Formula, Space group, Case, Method, Remark, Result
BiNa2Cs, P-3m1, -, PET-OMAD-S (machine-learned potential), -, elastic tensor component C44 6.93 GPa; VRH Poisson's ratio 0.233; polycrystalline P-wave velocity 2.266 km s⁻¹; polycrystalline shear wave velocity 1.337 km s⁻¹; θD from the mean sound velocity 131.0 K
ordered In0.75Ga0.25Se, Cm, "nanosheet, 1-layer slab", HISS+SOC, -, CBM effective mass 0.19 m₀
Hf2Se3, P2_1/m, -, PET-MAD-S 1.6 (machine-learned potential), -, modulus of rigidity (Hill average) 41.44 GPa; polycrystalline Young's modulus (Hill) 103.4 GPa; VRH Poisson's ratio 0.247; polycrystalline P-wave velocity 3.775 km s⁻¹; polycrystalline shear wave velocity 2.188 km s⁻¹; θD from the mean sound velocity 255.0 K
Zn2Hg2S3Se, Cm, -, DFT (PBEsol), -, mh* (harmonic average over directions) 0.140 m₀; modulus of rigidity (Hill average) 21.95 GPa; polycrystalline Young's modulus (Hill) 59.18 GPa; VRH Poisson's ratio 0.348; polycrystalline P-wave velocity 3.836 km s⁻¹; polycrystalline shear wave velocity 1.851 km s⁻¹
AuRhMg2, P4/mmm, "(110) facet, 13.7 Å thick", r2SCAN meta-GGA, -, calculated E_gap 0.0 eV
InAg3, Pmmn, -, r2SCAN meta-GGA, -, calculated E_gap 0.0 eV
Zr2NbCN2, I4/mmm, "(110) surface, 9.0 Å film", TM, doubtful: it includes the strain energy of another functional's geometry, surface energy per unit area 1.8 J/m²
Ni2PtW, I-4m2, "(100) facet, 3.6 Å thick", EAM (force field), -, surface energy per unit area 2.4 J/m²